Task: estimate the r2SCAN+rVV10 result for an O atom (in a molecule with no bond to the surface; bonded to C; accepting 2 H bonds from O) of intact adsorbed tBuCOOH on OH-terminated α-cristobalite SiO2(101) bearing 4.9 single Si–OH groups per square nanometer (coverage 0.61 per nm²).
Answer: bond length d(O-C) 1.23 Å, shortest accepted hydrogen-bond distance r(H···A) with O as donor 1.68 Å and perpendicular height above the outermost heavy atom of the adsorbate-free substrate 1.2 Å